Calculated properties

Task: estimate the TPSSh result for rhombohedral Al7As2Sb5 [R3m] ((0001) biaxial strain, ε∥ = +2%, ε⊥ = 0).
Answer: theoretical bandgap 1.11 eV